bulk SnO2 (P42/mnm) in which I substitutes for 2.08 mol% of the O (dopant density 1.1×10²¹ cm⁻³), periodic array of neutral dopants, at the undoped r2SCAN lattice, site symmetry m, no spin-orbit coupling by TASK on r²SCAN geometries (remark: the same calculation in HSE06 missed its lab check; another form is close in energy, and other methods may prefer it) → calculated doping-induced change in the separation of the host-like conduction and valence band edges 0.123 eV